Simulation summary

formula; space group; case; theory; remark; result; lab value
wurtz-stannite Ag₂CdGeS₄; -; -; Boltzmann equation in r²SCAN; -; "relative coherence contribution to the lattice thermal conductivity at room temperature (BTE, r2SCAN) 18.09 %; ratio of maximum to minimum directional lattice thermal conductivity at room temperature from the Boltzmann transport equation with the r2SCAN functional 1.53; minimum principal component of κ_ph(300 K) from the BTE at the r²SCAN level 0.58 W/(m·K); average frequency-normalised phonon linewidth at room temperature (Boltzmann transport, r2SCAN) 4.59 %; Tr(κ_L)/3 at room temperature from DFT (r2SCAN) and the Boltzmann transport equation 0.72 W/(m·K)"; -
HfMn6Ge6; P6/mmm; gap: HSE06, wavelength: 365, period: 100, width: 30, height: 150; an index that was given by hand; with an index that was given by hand; "polarization extinction ratio (PER) of the wire grid at 365 nm 32.3 dB; transmittance of the wire-grid polariser at a wavelength of 365 nm 67 %; n_film(365 nm) 2.49; imaginary part of the film's refractive index at 365 nm 3.09"; -
GaPbSb; I4mm, #107; -; r²SCAN+rVV10; -; magnetization M 0.00 μB per atom; -
YRh₂Si; P6₃/mmc, #194; -; r²SCAN, from the optical spectrum; -; plasma frequency ω_p of the free electrons 3.23 eV; -
rutile titanium(IV) oxide; -; -; r²SCAN; -; "electronic dielectric constant 6.99; wavenumber of the lowest optical phonon at the Γ point 75 cm-1; max. Gamma-point phonon frequency (incl. LO/TO splitting) 812 cm-1; mean infrared-active phonon frequency 85 cm-1"; electronic permittivity = 7.33 (rutile, low temperature)
ordered Ba₀.₇₅Ca₀.₂₅O; Amm2, #38; -; PBE0; without LO-TO splitting; highest-frequency Γ mode without LO–TO splitting 331 cm-1; -
NbI₃Cl (101̄) surface; C2/m, #12; -; r²SCAN+rVV10; -; surface formation energy 0.16 J/m2; -
Hg2GeSe4; I-4; -; r²SCAN; -; "density ρ 6.89 g/cm3; energy above the lowest-energy combination of other phases -9 meV/atom; cohesive energy 2.42 eV atom⁻¹"; density = 7.2 g/cm³ (tetragonal, low-temperature modification, calculated from X-ray cell)
Ti5Te4; I4/m; (110) surface; r²SCAN; -; surface formation energy 0.31 J/m2; -
BaCaBr4; P2/c; -; r²SCAN+rVV10; -; "elastic shear modulus 11 GPa; modulus of elasticity 28 GPa"; -
Ag₂MgSiSe₄; I4̄, #82; -; r²SCAN; -; "elastic shear modulus 14 GPa; modulus of elasticity 39 GPa"; -
Ta₃Zn₂N; P4₁32, #213; -; r²SCAN; -; bulk modulus B 224 GPa; -
SmAgIn2; P4/mbm; -; r²SCAN; -; E_form -0.44 eV atom⁻¹; -
Li₄Sn (011̄2) surface; R3̄m, #166; -; r²SCAN; -; surface formation energy 0.47 J/m2; -
Al₂Se₂S (100) surface; Imm2, #44; -; r²SCAN; -; surface formation energy 0.49 J/m2; -
Ag₆Zn₇ (110) surface; I4/mmm, #139; -; r²SCAN; -; surface formation energy 0.93 J/m2; -
ErNi4As2; P42/mnm; -; r²SCAN; -; "r2SCAN square-wire resistivity ρ (w = 8 nm, T = 300 K, any SOC correction included) 32.8 μΩ·cm; τ_Drude (300 K, r2SCAN, SOC-corrected where applicable) 15.2 fs; ρ_ph(77 K) from Ziman's formula (r2SCAN, with any SOC correction) 5.81 μΩ·cm; unscreened plasma frequency (r2SCAN, spin-orbit corrected where applicable) 2.90 eV; temperature coefficient of the phonon-limited resistivity at room temperature (r2SCAN, with any spin-orbit correction) 0.364 % per K; ρ_max/ρ_min over crystal directions 2.30"; -
LaRhCu; Imma; -; r²SCAN; -; volume per atom 18.3 Å3/atom; -
InZr₂Te₄ (001) surface; C2/m, #12; -; r²SCAN; -; surface formation energy 0.07 J/m2; -
Ni₃PtAl₄; P4/mmm, #123; wavelength: 633, thickness: 10; r²SCAN; -; "CIE 1976 colour parameter b* -13; CIE 1976 a,b chroma 13; solar absorptance α_s (flat surface) 37 %; visible light transmittance of a film 10 nm thick 41 %; hyperbolic bandwidth 0.00 eV; polarization-dependent reflectance difference (633 nm) 5 points"; -
Li2Ga7; Cm; -; HSE06; -; calculated energy gap 0.33 eV; -
LiBiO₃ (lithium bismuthate); Pccn, #56; -; r²SCANh; without LO-TO splitting; highest-frequency Γ mode without LO–TO splitting 687 cm-1; -
Ag₂BeGeO₄; Pc, #7; bands: hse06, direction: fastest, kelvin: 600, field: 100, length: 50, screening: 0.022; ensemble Monte Carlo (on r²SCAN's valleys corrected by HSE06, with an input set by hand); with an input chosen by hand; "peak drift velocity v_p of electrons at 600 K 1.46 10⁷ cm/s; electric field to reach 90% of the maximum electron drift velocity at 600 K 64 kV/cm; field of maximum electron drift velocity E_peak (T = 600 K) 91 kV/cm; drop in electron drift velocity from its peak to its value at twice the peak field at 600 K 26 %; electron drift velocity at 100 kV/cm and 600 K 1.45 10⁷ cm/s; ensemble-averaged electron energy at a field of 100 kV/cm and a lattice temperature of 600 K 0.551 eV"; -
SrZrGe₂O₇; C2, #5; temperature: 300; r²SCAN; -; "LTC in the direction of easiest heat flow at room temperature from the phonon Boltzmann equation at the r2SCAN level 3.10 W/(m·K); average lattice thermal conductivity κ_L at room temperature without isotope scattering (Boltzmann transport equation, r2SCAN) 2.48 W/(m·K); Γ_4ph/Γ_total of heat-carrying phonons at room temperature (r2SCAN, BTE) 21.2 %; phonon MFP at 50% of cumulative κ_L at room temperature from the Boltzmann transport equation with r2SCAN 5.1 nm; a-axis lattice thermal conductivity at room temperature (r2SCAN, phonon BTE) 2.67 W/(m·K); lattice thermal cond. κ_latt ∥ b (T = 300 K, r2SCAN, Boltzmann eq.) 1.82 W/(m·K)"; -